PET-OMat-S (machine-learned potential) run on InAl3N2P2 (space group P3m1) finished: ΔE_f = -0.43 eV per atom
r2SCAN run on Al3Sb2Se (space group Immm) finished: bulk modulus = 69 GPa